DFT results

crystal, space group, theory, hole effective mass (harmonic mean over directions) [mₑ]
PbHfO3, No. 99, GGA-PBEsol, 0.550